| Formula | Space group | Method | Net magnetic moment [μB per atom] |
|---|---|---|---|
| hexagonal RhLa | P63/mmc | r²SCAN | 0.00 |
| FeWN2 | P63/mmc | r²SCAN | 1.00 |
| tetragonal Sn4Ga5Ti15 | I4/mcm | r²SCAN | 0.00 |
| tetragonal Cu4CaP2 | P42/mnm | r²SCAN | 0.00 |
| tetragonal InBa2Sb2F | P42/mcm | r²SCAN+rVV10 | 0.00 |
| triclinic V7BiSr8K8O32 | P1 | r²SCAN | 0.00 |
| HfTi5N6 | C2/m | r²SCAN | 0.00 |
| monoclinic HfO2 | P21/c | HSE | 0.00 |